DFT results

## B2 W0.5Mo0.5 in Pm-3m, (110)-oriented surface, 11.1 Å slab
PET-OMat-S (machine-learned potential) results
γ_surf: 3.0 J/m²

## SnNaP in P63mc, (11-20)-oriented surface, 3.8 Å slab
LDA results
γ_surf: 0.6 J/m²